DFT results

r2SCAN+D3(BJ) predicts that Ca4MgCdPd4 [C2/m] has a density of states within about 0.4 eV of the Fermi energy of 0.408 states/eV per atom and an energy relative to the composition-weighted average of Ca2MgPd2 and Ca2CdPd2 in their Immm forms of 0.270 meV/atom. DFT (r2SCAN) predicts that Pb4GeS4Se [R3m] has a minimum optical phonon frequency ω_min at the Γ point (imaginary modes negative) of -56.03 cm-1. DFT (r2SCAN) gives CoTaO3 [R-3] (on the lattice of CoVO3) a mean nearest-neighbour distance of 1.939 angstrom and a Ta-site bond length averaged over the 6 nearest neighbours of 1.987 angstrom. DFT (r2SCAN) gives TiNb5Sb2 [P-4m2] a density of 8.583 g/cm^3, a mean nearest-neighbour distance of 2.704 angstrom, an a-axis lattice constant of 5.277 angstrom, a cell parameter along the c axis of 5.252 angstrom and a Nb-site bond length averaged over the 14 nearest neighbours of 3.061 angstrom.